{"compound": "aqueous Hf-O scission with H2O2 as the etching species (no O-O cleavage, HfF3-OHf(OH)3 cluster for HfO2)", "system": "3 further explicit waters, etchant at 1 mol/L, a path on which the metal first binds the new group", "method": "ωB97M-V/C-PCM//B3LYP-D4", "remark": "this method missed its lab check; in ωB97M-V/SMD it lies below a neighboring minimum, so is no barrier from that side; includes the metal's uptake of water; the metal may hold too few waters; forms with a further bridge, which can be much lower, were left out", "Gibbs free energy of TS3 (H transfer) relative to the separated reactants at 25 °C [kJ/mol]": -176.8}
{"compound": "the aqueous cleavage of the Si-O bond of SiF3-OSi(OSiH3)3 (a cluster model of SiO2) by water (helped by H3PO4)", "system": "3 further explicit waters, etchant at 1 mol/L, associative path", "method": "ωB97M-V/C-PCM//B3LYP-D4", "remark": "this method missed its lab check; in ωB97M-V/SMD it lies below a neighboring minimum, so is no barrier from that side", "Gibbs free energy of TS3 (2 H transfers) relative to the separated reactants at 25 °C [kJ/mol]": 29.1}
{"compound": "Si–O bond cleavage in Si(OH)2F-OSiH3 (a cluster model of SiO2) by HF in aqueous solution", "system": "1 further explicit water, etchant at 1 mol/L, associative path", "method": "LC-ωPBE-D3(BJ)/SMD//B3LYP-D4", "remark": "this method missed its lab check; in ωB97M-V/SMD it lies below a neighboring minimum, so is no barrier from that side", "G(TS3, Si-O breaking) − ΣG(isolated reactants) at 25 °C [kJ/mol]": 39.8}
{"compound": "F⁻ attack on the Si-N bond of SiF2-NH in the SiF2NH(SiH2NH)3 ring, a silicon nitride cluster model, in water", "system": "3 further explicit waters, etchant at 1 mol/L, associative path", "method": "ωB97M-V/SMD//B3LYP-D4", "remark": "this method missed its lab check", "Gibbs energy of the third activated complex (Si-F bond forming) minus the summed Gibbs energies of the individual reactants at 25 °C [kJ/mol]": 51.7, "ΔG(INT4) vs. separated reactants (adduct, 25 °C) [kJ/mol]": 4.2, "TS4 Gibbs energy ΔG referenced to the separate reactants at 25 °C (Si–N bond rupture) [kJ/mol]": 18.1, "Gibbs free energy of the product complex relative to the separated reactants at 25 °C [kJ/mol]": -32.9}
{"compound": "the aqueous cleavage of the Ga-P bond of Ga(OH)2(H2O)-PH2 (a cluster model of GaP) by H3PO4", "system": "4 further explicit waters, etchant at 1 mol/L, a path on which the metal first binds the new group", "method": "PBE0-D3(BJ)/SMD//B3LYP-D4", "remark": "this method missed its lab check; in ωB97M-V/SMD it lies below a neighboring minimum, so is no barrier from that side; includes the metal's uptake of water; the metal may hold too few waters", "G(TS3, Ga-P breaking) − ΣG(isolated reactants) at 25 °C [kJ/mol]": -17.8}
{"compound": "Si–O bond cleavage in Si(OSiH3)(OH)2-OSiH3 (a cluster model of SiO2) by H3PO4 in aqueous solution", "system": "2 further explicit waters, etchant at 1 mol/L, associative path", "method": "LC-ωPBE-D3(BJ)/SMD//B3LYP-D4", "remark": "this method missed its lab check; in ωB97M-V/SMD it lies below a neighboring minimum, so is no barrier from that side", "G(TS3, Si-O breaking) − ΣG(isolated reactants) at 25 °C [kJ/mol]": 57.9}
{"compound": "etch reaction of SiH2(OH)-SiH3 with NH4⁺/F⁻ (silicon cluster model, Si-Si bond breaking, aqueous)", "system": "3 further explicit waters, etchant at 1 mol/L, its parts already together, associative path", "method": "DLPNO-CCSD(T)/CBS//B3LYP-D4 plus ωB97M-V/SMD solvation", "remark": "this method missed its lab check; in ωB97M-V/SMD it lies below a neighboring minimum, so is no barrier from that side", "Gibbs free energy of TS3 (H transfer) relative to the separated reactants at 25 °C [kJ/mol]": 47.8}
{"compound": "Si-Si bond cleavage in Si(OH)3-SiH(SiH3)2 (a cluster model of silicon) by HF in aqueous solution", "system": "3 further explicit waters, etchant at 1 mol/L, associative path", "method": "ωB97M-V/C-PCM//B3LYP-D4", "remark": "this method missed its lab check; in ωB97M-V/SMD it lies below a neighboring minimum, so is no barrier from that side", "Gibbs free energy of TS3 (H transfer) relative to the separated reactants at 25 °C [kJ/mol]": 41.4}
{"compound": "Si-Ge bond breaking by H2O in the water-solvated Si(GeH3)(OH)2-GeH3 cluster model of SiGe", "system": "6 further explicit waters, in pure water, associative path", "method": "ωB97M-V/C-PCM//B3LYP-D4", "remark": "this method missed its lab check; in ωB97M-V/SMD it lies below a neighboring minimum, so is no barrier from that side", "Gibbs free energy of TS3 (H transfer) relative to the separated reactants at 25 °C [kJ/mol]": 41.9}
{"compound": "Ga–Sb bond cleavage in Ga(OH)2(H2O)-SbH2 (a cluster model of GaSb) by H3PO4 in aqueous solution", "system": "3 further explicit waters, etchant at 1 mol/L, a path on which the metal first binds the new group", "method": "ωB97M-V/C-PCM//B3LYP-D4", "remark": "this method missed its lab check; in ωB97M-V/SMD it lies below a neighboring minimum, so is no barrier from that side; the vibrations don't confirm a saddle; includes the metal's uptake of water; the metal may hold too few waters", "G(TS3, Ga-Sb breaking) − ΣG(isolated reactants) at 25 °C [kJ/mol]": 10.4}
{"compound": "breaking of the Si-N bond by OH⁻(aq) in SiN_x modeled as the cluster Si(OH)3-NHSiH3", "system": "4 further explicit waters, etchant at 1 mol/L, associative path", "method": "r2SCAN-D4/SMD//B3LYP-D4", "remark": "this method missed its lab check; in ωB97M-V/SMD it lies below a neighboring minimum, so is no barrier from that side", "Gibbs energy of the third activated complex (breaking of the Si-N bond and transfer of H) minus that of the separated reactants at 25 °C [kJ/mol]": 19.1}
{"compound": "aqueous-phase Si–N bond scission by HF + H3O⁺ in the SiCN model cluster SiF3-N(CH3)SiH3", "system": "3 further explicit waters, etchant at 1 mol/L, its parts already together, associative path", "method": "ωB97M-V/SMD//B3LYP-D4", "remark": "this method missed its lab check; no saddle was found, so a constrained structure stands in for it", "G(TS3, Si-N breaking) − ΣG(isolated reactants) at 25 °C [kJ/mol]": 4.7}
{"compound": "Si-Ge bond breaking by H2O in the water-solvated SiF3-Ge(SiH3)3 cluster model of SiGe", "system": "3 further explicit waters, in pure water, associative path", "method": "ωB97M-V/SMD//B3LYP-D4", "remark": "this method missed its lab check; in ωB97M-V/SMD it lies below a neighboring minimum, so is no barrier from that side", "Gibbs free energy of TS3 (H transfer) relative to the separated reactants at 25 °C [kJ/mol]": 35.7}
{"compound": "NH3-assisted hydrolysis of the Si–N bond in the silicon nitride cluster model Si(NHSiH3)F2-NHSiH3 in aqueous solution", "system": "3 further explicit waters, etchant at 1 mol/L, associative path", "method": "LC-ωPBE-D3(BJ)/SMD//B3LYP-D4", "remark": "this method missed its lab check; in ωB97M-V/SMD it lies below a neighboring minimum, so is no barrier from that side", "Gibbs free energy of TS3 (H transfer) relative to the separated reactants at 25 °C [kJ/mol]": 5.2, "TS4 Gibbs energy ΔG referenced to the separate reactants at 25 °C (Si–N bond rupture) [kJ/mol]": 13.1}
{"compound": "the aqueous cleavage of the Si-N bond of Si(NH2)3-NHSi(CH3)3 (a cluster model of SiCN) by water (helped by H3PO4)", "system": "3 further explicit waters, etchant at 1 mol/L, associative path", "method": "ωB97M-V/C-PCM//B3LYP-D4", "remark": "this method missed its lab check; no saddle was found, so a constrained structure stands in for it", "G(TS3, Si-N breaking) − ΣG(isolated reactants) at 25 °C [kJ/mol]": -9.1}
{"compound": "the aqueous cleavage of the Si-N bond of Si(NH2)3-NHSiH3 (a cluster model of silicon nitride) by HF with H3PO4", "system": "3 further explicit waters, etchant at 1 mol/L, its parts already together, associative path", "method": "ωB97M-V/C-PCM//B3LYP-D4", "remark": "this method missed its lab check", "free energy of the third transition state (Si–O bond forming, hydrogen transfer) with respect to the isolated reactants at 25 °C [kJ/mol]": -21.5, "ΔG(separated reactants → adduct IM3) at 25 °C [kJ/mol]": -120.9, "ΔG‡ of TS4 (H transfer) measured from the separated reactants at 25 °C [kJ/mol]": -85.1}
{"compound": "the aqueous cleavage of the Si-O bond of Si(OH)F2-OSiH3 (a cluster model of SiO2) by HF", "system": "no further explicit waters, etchant at 1 mol/L, associative path", "method": "LC-ωPBE-D3(BJ)/SMD//B3LYP-D4", "remark": "this method missed its lab check; in ωB97M-V/SMD it lies below a neighboring minimum, so is no barrier from that side", "G(TS3, Si-O breaking) − ΣG(isolated reactants) at 25 °C [kJ/mol]": 22.9}
{"compound": "aqueous-phase Si–O bond scission by H3PO4 + H3O⁺ in the SiO2 model cluster Si(OSiH3)(OH)2-OSiH3", "system": "3 further explicit waters, etchant at 1 mol/L, its parts already together, associative path", "method": "ωB97M-V/SMD//B3LYP-D4", "remark": "this method missed its lab check; in ωB97M-V/SMD it lies below a neighboring minimum, so is no barrier from that side", "G(TS3, Si-O breaking) − ΣG(isolated reactants) at 25 °C [kJ/mol]": 72.4}
{"compound": "aqueous cleavage of the Si-H bond of Si-H at a corner of a ten-atom cage cut from silicon and capped with H, as on a (111) face (a cluster model of silicon) by water (helped by NH3)", "system": "3 further explicit waters, etchant at 1 mol/L, associative path", "method": "ωB97M-V/C-PCM//B3LYP-D4", "remark": "this method missed its lab check; in ωB97M-V/SMD it lies below a neighboring minimum, so is no barrier from that side", "Gibbs free energy of TS3 (H transfer) relative to the separated reactants at 25 °C [kJ/mol]": 108.2}
{"compound": "the aqueous cleavage of the Si-H bond of Si(OSiH3)2(SiH3)-H (a cluster model of silicon's native oxide) by OH⁻ with N(CH3)4⁺", "system": "3 further explicit waters, etchant at 1 mol/L, its parts already together, associative path", "method": "ωB97M-V/SMD//B3LYP-D4", "remark": "this method missed its lab check; in ωB97M-V/SMD it lies below a neighboring minimum, so is no barrier from that side", "Gibbs free energy of TS3 (H transfer) relative to the separated reactants at 25 °C [kJ/mol]": 1.4}
{"compound": "the aqueous oxidation of the Ge-Si bond of Ge(SiH3)(OH)2-SiH3 (a cluster model of SiGe) by H2O2", "system": "6 further explicit waters, etchant at 1 mol/L, multistep oxidation", "method": "r2SCAN-D4/SMD//B3LYP-D4", "remark": "this method missed its lab check; no saddle was found, so a constrained structure stands in for it", "G(TS3, Ge-Si breaking) − ΣG(isolated reactants) at 25 °C [kJ/mol]": 59.0}
{"compound": "the aqueous cleavage of the Si-Ge bond of SiH2(GeH3)-GeH3 (a cluster model of SiGe) by F⁻ with NH4⁺", "system": "3 further explicit waters, etchant at 1 mol/L, its parts already together, associative path", "method": "r2SCAN-D4/SMD//B3LYP-D4", "remark": "this method missed its lab check; no saddle was found, so a constrained structure stands in for it", "Gibbs energy of the third activated complex (Si-O bond forming) minus the summed Gibbs energies of the individual reactants at 25 °C [kJ/mol]": 82.2}